Calculated properties

At the HSE06+D3 level, triclinic C3H7NO2 [P-1] (under an applied pressure of 2 GPa) (remark: doubtful: two programs disagree under rVV10) shows a mean electron mass of 2.67 electron masses. At the PBEsol level, a two-dimensional crystal of CuCl2 shows an electron affinity of 6.35 eV. At the HSE06 level, monoclinic Nb2TaSiGe5 [C2] (biaxially strained by +2.4% in the (001) plane, cell otherwise fixed) shows a calculated band gap of 0.00 eV. At the HSE06 level, B2 ScAs (remark: doubtful: it includes the strain energy of another functional's geometry) shows an energy of formation of -1.00 eV per atom. Experimentally, ScAs (Fm-3m) has a formation enthalpy of -268 kJ/mol (298 K).